Computed values

compound, space group, case, theory, remark, highest-frequency Γ mode without LO–TO splitting [cm^-1]
D019 Co3W, -, -2% uniaxial strain along [0001], PET-OMat-S (machine-learned potential), without LO-TO splitting, 321
Pt-Cu-Al compound PtCu2Al, "P4/mmm, no. 123", -, DFT (PBEsol), without LO-TO splitting, 283
Al4N3Sb, "P3m1, no. 156", at 3 GPa, DFT (PBEsol), without LO-TO splitting, 784
silver gold aluminum oxide AgAuAl2O4, "P-6m2, no. 187", -, r2SCAN meta-GGA, without LO-TO splitting, 801
TiNbVW, F-43m, -, HSEsol+SOC, without LO-TO splitting, 238
full-Heusler Fe2TiGe, -, on the lattice of TiFe2Si, r2SCAN meta-GGA, without LO-TO splitting, 331
lithium tantalum nitride LiTaN2, "I-42d, no. 122", on the lattice of LiVN2, DFT (PBEsol), without LO-TO splitting, 933
RbZn4P2Bi, "R-3m, no. 166", on the lattice of RbCd4P2Bi, r2SCAN meta-GGA, without LO-TO splitting, 295
AlB3N4, "P-43m, no. 215", -1.5% uniaxial strain along [111], r2SCAN meta-GGA, without LO-TO splitting, 1058
magnesium mercury telluride MgHgTe2, "Pmn2_1, no. 31", at 3 GPa, PET-MAD-S 1.6 (machine-learned potential), without LO-TO splitting, 291
CdZnGe2Bi4, "I-4, no. 82", -4.5% biaxial strain in the (001) plane, optB88-vdW, without LO-TO splitting, 176
actinium zinc vanadium nitride AcZn2VN4, "I-42m, no. 121", -, r2SCAN meta-GGA, without LO-TO splitting, 791